Simulation summary

Calculations on GdNi4Si2 in P42/mnm with PBE+U yield a formation energy of -0.63 eV per atom. Calculations on IrPS in Pmn2₁ with r²SCAN+rVV10 (remark: doubtful: it includes the strain energy of another functional's geometry) yield a formation energy of -0.88 eV per atom. Calculations on SnO₂ (tin(IV) oxide) in I4/m with GGA-PBE (remark: doubtful: it includes the strain energy of another functional's geometry) yield a formation energy of -1.34 eV per atom. In the lab, SnO2 (tetragonal, P42/mnm) shows a formation enthalpy of -581 kJ/mol (293 K). With GGA-PBEsol, we obtain for ZnGe₂O₅ in Cmcm a formation energy of -1.64 eV per atom. Calculations on Pb3HfTi2O9 in P4/mmm with GGA-PBE (remark: doubtful: it includes the strain energy of another functional's geometry) yield a formation energy of -2.37 eV per atom. With GGA-PBE, we obtain for Sr₂CuWO₆ (strontium copper tungstate) in Fm3̄m a formation energy of -2.20 eV per atom. Calculations on Au₂Ga₂Se₃Te in P3m1 with PBE+D3(BJ) yield a formation energy of -0.06 eV per atom. Calculations on Li₄V₃Cr₅O₁₆ in Cm with PBE+U yield a formation energy of -2.40 eV per atom. Calculations on hexagonal chromium heminitride with GGA-PBEsol yield a formation energy of -0.56 eV per atom. Experiment gives it a formation enthalpy of -26.3 kcal/mol (298 K). Calculations on AgCu₃V₄O₁₂ in Immm with PBE+U yield a formation energy of -1.76 eV per atom. Calculations on LiMgPtSn in F4̄3m with GGA-PBEsol yield a formation energy of -0.69 eV per atom. Calculations on NaLiTa2O6 in Amm2 with WC (remark: doubtful: it includes the strain energy of another functional's geometry) yield a formation energy of -2.65 eV per atom. Calculations on Ir₆AgNi in P6̄m2 with GGA-PBEsol yield a formation energy of 0.34 eV per atom. Calculations on InGa3Se4 in P3m1 with PBE+D3(BJ) yield a formation energy of -0.52 eV per atom. With GGA-PBE, we obtain for G-phase Ti₆Ni₁₆Si₇ a formation energy of -0.70 eV per atom. With GGA-PBEsol, we obtain for Cd₂Mg₆S₅Se₃ in P3m1 a formation energy of -1.15 eV per atom. With PET-OMAD-S (machine-learned potential), we obtain for In₂Ga₂P₃Sb in Cmm2 a formation energy of -0.19 eV per atom. With r²SCAN, we obtain for cementite (triiron carbide) in Pnma a formation energy of 0.13 eV per atom. Measurements on Fe3C (Pnma) find a formation enthalpy of 5 kcal/mol, or 0.0542 eV/atom (298 K). Calculations on ScAlO₃ (scandium orthoaluminate) in R3c with PW91 (remark: doubtful: it includes the strain energy of another functional's geometry) yield a formation energy of -3.29 eV per atom. With PET-OMat-S (machine-learned potential), we obtain for NiAs-type CoS in P63/mmc a formation energy of -0.30 eV per atom. Measurements on CoS (P63/mmc) find a formation enthalpy of -19.8 kcal/mol (β, 298 K). Calculations on MgTi₂P₂Cl₂ in Cm with GGA-PBE yield a formation energy of -0.97 eV per atom. Calculations on Nb₂Cr₂CN in P4mm with GGA-PBEsol yield a formation energy of -0.65 eV per atom. Calculations on NaNbO₂ in P6₃/mmc with GGA-PBE yield a formation energy of -2.24 eV per atom. With GGA-PBEsol, we obtain for SbTiO₃ in R3m a formation energy of -2.08 eV per atom.